Calculated properties

| Compound | Case | Functional | Remark | Result |
|---|---|---|---|---|
| m-HfO$_{2}$ | substitutional lutetium on the hafnium site neighboring substitutional tungsten on the hafnium site (LuHf–WHf), lowest formation energy configuration for each q | DFT-HSE06 | not checked against measurements | variation in defect formation energy with Fermi level at the top of the valence band, charge state +1, isotropic volume change of -1.5% -24 meV; variation in defect formation energy with Fermi level at the top of the valence band, charge state +1, isotropic volume change of +1.5% -6 meV; change in defect formation energy at -2% biaxial strain in the (001) plane for charge state +1, with the Fermi level at the VBM -147 meV; change in defect formation energy at +2% biaxial strain in the (001) plane for charge state +1, with the Fermi level at the VBM 3 meV; formation energy change ΔE$_{form}$ at the VBM for defect charge +1 (uniaxial stress ∥ [100], -1% strain) -35 meV; formation energy change ΔE$_{form}$ at the VBM for defect charge +1 (uniaxial stress ∥ [100], +1% strain) 29 meV |
| 3C-SiC | substitutional boron on the silicon site neighboring a vacancy on the silicon sublattice (BSi–VSi), lowest formation energy configuration for each q | DFT-HSE06 | the spin is unsure; not checked against measurements | variation in defect formation energy with Fermi level at the top of the valence band, charge state -1, isotropic volume change of -1.5% -75 meV; variation in defect formation energy with Fermi level at the top of the valence band, charge state -1, isotropic volume change of +1.5% 55 meV; ΔE$_{f}$ at -2% biaxial strain in the (001) plane, lowest-energy defect orientation, q = -1, E$_{F}$ = E$_{VBM}$ -313 meV; ΔE$_{f}$ at +2% biaxial strain in the (001) plane, lowest-energy defect orientation, q = -1, E$_{F}$ = E$_{VBM}$ -160 meV; ΔE$_{form}$ (-1% strain, uniaxial stress ∥ [110], q = -1, E$_{F}$ at VBM, most stable orientation) -121 meV; ΔE$_{form}$ (+1% strain, uniaxial stress ∥ [110], q = -1, E$_{F}$ at VBM, most stable orientation) -35 meV |
| θ-Al$_{2}$O$_{3}$ | substitutional nitrogen on the oxygen site neighboring hydrogen in an interstitial position ($\mathrm{N_{O}}$–$\mathrm{H_{i}}$), lowest formation energy configuration for each q | DFT-HSE06 | the pair may not be bound; not checked against measurements | variation in defect formation energy with Fermi level at the top of the valence band, charge state +2, isotropic volume change of -1.5% 128 meV; variation in defect formation energy with Fermi level at the top of the valence band, charge state +2, isotropic volume change of +1.5% -126 meV; change in defect formation energy at -2% biaxial strain in the (001) plane for charge state +2, with the Fermi level at the VBM 613 meV; change in defect formation energy at +2% biaxial strain in the (001) plane for charge state +2, with the Fermi level at the VBM -571 meV; formation energy change ΔE$_{form}$ at the VBM for defect charge +2 (uniaxial stress ∥ [100], -1% strain) 157 meV; formation energy change ΔE$_{form}$ at the VBM for defect charge +2 (uniaxial stress ∥ [100], +1% strain) -152 meV |
| monoclinic Ga$_{2}$O$_{3}$ | substitutional calcium on the gallium site neighboring substitutional iron on the gallium site (CaGa–FeGa), lowest formation energy configuration for each q | DFT-HSE06 | the supercell may bias an open shell's anisotropy; not checked against measurements | formation energy change ΔE$_{form}$ of the defect in charge state 0 for a -1.5% hydrostatic change in cell volume 189 meV; formation energy change ΔE$_{form}$ of the defect in charge state 0 for a +1.5% hydrostatic change in cell volume -192 meV; change in defect formation energy at -2% biaxial strain in the (001) plane for charge state 0 416 meV; change in defect formation energy at +2% biaxial strain in the (001) plane for charge state 0 -469 meV; formation energy relative to the unstrained crystal at -1% strain under [100] uniaxial stress, defect charge 0 79 meV; formation energy relative to the unstrained crystal at +1% strain under [100] uniaxial stress, defect charge 0 -83 meV |